{"compound": "thermal atomic layer deposition of Mo on the (111) face of molybdenum from allyldicarbonyl(cyclopentadienyl)molybdenum(II) and then N₂H₄", "system": "doses: 10 Pa for 2 s then 100 Pa for 10 s, with 5 s purges", "method": "a mean-field microkinetic model on RPBE//rev-vdW-DF2 (worse than guessing on published processes)", "remark": "this model missed its lab check; the precursor already loosens a ligand as it lands; the model has no sink for the precursor's carbon, so any that stays limits growth; saturation is unsure, as dense layers rebuild the surface; no growth of Mo, with solid Mo2C favoured; that may be false, as this functional puts deposition too far uphill", "net Mo growth per cycle (200 °C) [atoms/nm²]": 0.00, "net Mo growth per cycle (300 °C) [atoms/nm²]": 0.00, "net Mo growth per cycle (400 °C) [atoms/nm²]": 0.00}